First-principles data

- SiBr3I adsorbed on Si-terminated ZrSi2(021) (axes c < a < b): r2SCAN+rVV10//rev-vdW-DF2 (remark: the same calculation in rev-vdW-DF2 missed its lab check on binding energies) harmonic free energy of adsorption at 10 Pa (200 °C) 0.64 eV, harmonic free energy of adsorption at 10 Pa (300 °C) 0.90 eV, harmonic free energy of adsorption at 10 Pa (400 °C) 1.16 eV
- Al(CH3CH(CH2)CH3)2(dmap) adsorbed on Al/Ni-terminated NiAl(110), dmap: 1-dimethylamino-2-propoxide: r2SCAN+rVV10//rev-vdW-DF2 (remark: the same calculation in rev-vdW-DF2 missed its lab check on binding energies) harmonic free energy of adsorption at 10 Pa (200 °C) -0.45 eV, harmonic free energy of adsorption at 10 Pa (300 °C) -0.14 eV, harmonic free energy of adsorption at 10 Pa (400 °C) 0.16 eV